Simulation summary

## In₄AsP₃ (space group P6₃mc, no. 186), bands: hse06, direction: fastest, kelvin: 300, field: 100, length: 50
ensemble Monte Carlo (on r²SCAN's valleys corrected by HSE06) results
maximum of the electron velocity–field curve: 2.60 10⁷ cm/s
field E at which electron v_d reaches 90% of v_max: 6.5 kV/cm
electron peak-velocity field: 8.8 kV/cm
percentage fall in electron velocity from its maximum on doubling the field: 34 %
electron v_d (100 kV/cm): 0.69 10⁷ cm/s
average carrier energy for electrons under a 100 kV/cm applied field: 0.911 eV

## Hf₄Si₃AsTe₄ (space group Pmm2, no. 25)
DFT-r2SCAN results
magnetic moment per atom: 0.00 μ_B/atom

## Na3Au5S4 (space group Ccce)
DFT-HSE06 results
computed energy band gap: 2.95 eV

## Cs₂AuPO₄ (space group C2/m, no. 12)
DFT-r2SCAN results
E_hull (compound itself excluded from the hull): 45 meV atom⁻¹

## CdAl2SnSb4 (space group I-4)
r²SCAN+rVV10 results
computed energy band gap: 0.42 eV

## silver scandium sulfide AgScS₂ (space group R3̄m, no. 166)
G0W0 from r²SCAN, with spin-orbit coupling where it matters, averaged at 300 K, over all directions results
average effective mass of holes in one-shot GW: 0.61 mₑ

## Pd-Zn-In compound Pd₅Zn₂In₂ (space group P4/mmm, no. 123), (110) facet
DFT-r2SCAN results
workfunction: 4.42 eV

## Sc2Mg5N (space group R-3m), spin-orbit: if heavy
DFT-r2SCAN results
r2SCAN square-wire resistivity ρ (w = 8 nm, T = 300 K, any SOC correction included): 24.1 uOhm cm

## palladium copper zinc hydride Pd₅CuZnH₃ (space group I4mm, no. 107)
r²SCAN+rVV10 results
magnetic moment per atom: 0.00 μ_B/atom

## YOF (space group P4/nmm, no. 129), temperature: 300, grain: 20
Boltzmann equation in PET-MAD, on a structure that the potential relaxed and DFT didn't results
direction-averaged κ_L for 20 nm grains at 300 K from the phonon BTE with an MLIP: 4.13 W/m·K

## molybdenum aluminum germanide MoAlGe (space group Fdd2, no. 43)
revTPSS results
density ρ: 7.32 g/cm3
density of states at the Fermi level: 0.64 per eV per atom

## aluminum tin oxide AlSn₆O₈ (space group F4̄3m, no. 216)
DFT-r2SCAN results
heat of formation: -1.63 eV/atom

## yttrium titanium oxide Y₂Ti₃O₉ (space group Pnma, no. 62)
DFT-r2SCAN results
density ρ: 4.74 g/cm3
E_hull (compound itself excluded from the hull): 50 meV atom⁻¹
cohesive energy per atom: 6.96 eV/atom

## zirconium telluride ZrTe₃ (space group Cmcm, no. 63), (021) facet
r²SCAN+D4 results
surface energy: 0.18 J m-2

## lead zirconium titanium oxide Pb₄Zr₃TiO₁₂ (space group R3m, no. 160), (101̄7) facet
DFT-r2SCAN results
surface energy: 1.01 J m-2

## manganese chromium oxide Mn₂CrO₆ (space group P4₂/mnm, no. 136)
r²SCAN+U results
largest atom-resolved magnetic moment: 2.56 μB
magnetic polarization J: 0.00 T
min(E_non-FM) − E_FM: -16 meV per magnetic atom

## CsIn₂SbAs (space group Pmmn, no. 59), spin-orbit: if heavy
the bands' velocities (r²SCAN, with PBEsol's spin-orbit correction) results
unscreened plasma frequency (r2SCAN, spin-orbit corrected where applicable): 3.51 eV

## yttrium rhodium nitride YRhN₂ (space group R3̄m, no. 166)
DFT-HSE06 results
computed lowest direct bandgap: 2.45 eV

## samarium nickel antimonide Sm₁₂Ni₂₇Sb₂₀ (space group Pmm2, no. 25)
r²SCAN+rVV10 results
remark: 4f moments left out
magnetic moment per atom: 0.00 μ_B/atom

## strontium nickel oxide Sr₆Ni₅O₁₅ (space group R32, no. 155)
r²SCAN+U results
K_0: 117 GPa

## sodium carbide NaC₆ (space group R3m, no. 160), spin-orbit: if heavy
DFT-r2SCAN results
r2SCAN logarithmically averaged phonon energy ħω_log, with the spin-orbit coupling correction if any: 49.7 meV
r2SCAN London penetration depth λ_L in the clean limit, including any SOC correction: 57 nm
r2SCAN superconducting coherence length in the clean limit, including any spin-orbit correction: 12 nm
relative spread of the superconducting gap over the Fermi surface (r2SCAN, with any SOC correction): 58 %
electron–phonon coupling constant times mean square phonon energy (r2SCAN, including any spin–orbit correction): 8551 meV²

## titanium niobium selenide TiNb₂Se (space group P4/nmm, no. 129), (001) facet
DFT-r2SCAN results
workfunction: 4.31 eV

## cesium bismuth antimonide Cs₂BiSb (space group P2₁2₁2₁, no. 19)
r²SCAN+rVV10 results
heat of formation: -0.57 eV/atom

## Ca-Pt-Sn compound CaPtSn (space group F4̄3m, no. 216)
DFT-r2SCAN results
magnetic moment per atom: 0.00 μ_B/atom